Calculated properties

melt-quenched amorphous S49Sb26Ge20Se5 by r²SCAN+rVV10 (remark: a learned potential made the glass) → harmonic specific heat at 500 K 0.367 J/(g K), harmonic specific heat at 600 K 0.371 J/(g K)
melt-quenched amorphous SiO2-Y2O3-MgO (molar ratio 67.1:22:11) by r²SCAN+rVV10 (remark: a learned potential made the glass) → harmonic specific heat at 500 K 0.735 J/(g K), harmonic specific heat at 600 K 0.772 J/(g K)
melt-quenched amorphous Se58Si34Ge8 by r²SCAN+rVV10 (remark: a learned potential made the glass) → harmonic specific heat at 100 K 0.229 J/(g K), harmonic specific heat at 150 K 0.287 J/(g K), harmonic specific heat at 200 K 0.324 J/(g K), harmonic specific heat at 250 K 0.348 J/(g K), harmonic specific heat at room temperature 0.363 J/(g K), harmonic specific heat at 400 K 0.381 J/(g K)
amorphous Fe86P14 by r2SCAN (remark: a learned potential made the glass; some cells are partly ordered) → harmonic specific heat at 100 K 0.250 J/(g K), harmonic specific heat at 150 K 0.341 J/(g K), harmonic specific heat at 200 K 0.389 J/(g K), harmonic specific heat at 250 K 0.417 J/(g K), harmonic specific heat at room temperature 0.433 J/(g K), harmonic specific heat at 400 K 0.451 J/(g K)
melt-quenched amorphous Si0.57Al0.24Zr0.1B0.09O1.43N0.27 by r²SCAN+rVV10 (remark: a learned potential made the glass) → harmonic specific heat at 500 K 0.902 J/(g K), harmonic specific heat at 600 K 0.959 J/(g K)
a-B20Co20Fe60 by r2SCAN (remark: a learned potential made the glass) → harmonic specific heat at 500 K 0.496 J/(g K), harmonic specific heat at 600 K 0.504 J/(g K)
melt-quenched amorphous Ni52B40P8 by r2SCAN (remark: a learned potential made the glass) → harmonic specific heat at 100 K 0.230 J/(g K), harmonic specific heat at 150 K 0.345 J/(g K), harmonic specific heat at 200 K 0.426 J/(g K), harmonic specific heat at 250 K 0.483 J/(g K), harmonic specific heat at room temperature 0.524 J/(g K), harmonic specific heat at 400 K 0.576 J/(g K)
melt-quenched amorphous La2O3-doped TiO2 (6.4 mol% La2O3) by r²SCAN+rVV10 (remark: a learned potential made the glass) → harmonic specific heat at 500 K 0.722 J/(g K), harmonic specific heat at 600 K 0.749 J/(g K)
amorphous Hf64Mg19Nb10Al7 oxide by r²SCAN+rVV10 (remark: a learned potential made the glass) → harmonic specific heat at 500 K 0.393 J/(g K), harmonic specific heat at 600 K 0.406 J/(g K)
amorphous Sb19Ge12Te38Se31 by r²SCAN+rVV10 (remark: a learned potential made the glass) → harmonic specific heat at 100 K 0.185 J/(g K), harmonic specific heat at 150 K 0.210 J/(g K), harmonic specific heat at 200 K 0.221 J/(g K), harmonic specific heat at 250 K 0.226 J/(g K), harmonic specific heat at room temperature 0.230 J/(g K), harmonic specific heat at 400 K 0.233 J/(g K)
melt-quenched amorphous Te67Ge26Se7 by r²SCAN+rVV10 (remark: a learned potential made the glass) → harmonic specific heat at 100 K 0.179 J/(g K), harmonic specific heat at 150 K 0.202 J/(g K), harmonic specific heat at 200 K 0.212 J/(g K), harmonic specific heat at 250 K 0.217 J/(g K), harmonic specific heat at room temperature 0.220 J/(g K), harmonic specific heat at 400 K 0.223 J/(g K)
melt-quenched amorphous S82In11Sn7 by r²SCAN+rVV10 (remark: a learned potential made the glass) → harmonic specific heat at 100 K 0.289 J/(g K), harmonic specific heat at 150 K 0.371 J/(g K), harmonic specific heat at 200 K 0.422 J/(g K), harmonic specific heat at 250 K 0.453 J/(g K), harmonic specific heat at room temperature 0.472 J/(g K), harmonic specific heat at 400 K 0.495 J/(g K)
amorphous Zn55In16Sn15Si14 oxide by r²SCAN+rVV10 (remark: a learned potential made the glass) → harmonic specific heat at 500 K 0.536 J/(g K), harmonic specific heat at 600 K 0.554 J/(g K)
melt-quenched amorphous Si0.87Ba0.13O0.66N0.81 by r²SCAN+rVV10 (remark: a learned potential made the glass) → harmonic specific heat at 100 K 0.189 J/(g K), harmonic specific heat at 150 K 0.305 J/(g K), harmonic specific heat at 200 K 0.407 J/(g K), harmonic specific heat at 250 K 0.496 J/(g K), harmonic specific heat at room temperature 0.570 J/(g K), harmonic specific heat at 400 K 0.682 J/(g K)
amorphous B54C46 at 1.868 g/cm³ by r²SCAN+rVV10 (remark: a learned potential made the glass) → harmonic specific heat at 100 K 0.188 J/(g K), harmonic specific heat at 150 K 0.393 J/(g K), harmonic specific heat at 200 K 0.615 J/(g K), harmonic specific heat at 250 K 0.829 J/(g K), harmonic specific heat at room temperature 1.02 J/(g K), harmonic specific heat at 400 K 1.33 J/(g K)
melt-quenched amorphous In2O3-HfO2 (molar ratio 56.2:43.8) by r²SCAN+rVV10 (remark: a learned potential made the glass) → harmonic specific heat at 100 K 0.148 J/(g K), harmonic specific heat at 150 K 0.214 J/(g K), harmonic specific heat at 200 K 0.264 J/(g K), harmonic specific heat at 250 K 0.301 J/(g K), harmonic specific heat at room temperature 0.327 J/(g K), harmonic specific heat at 400 K 0.359 J/(g K)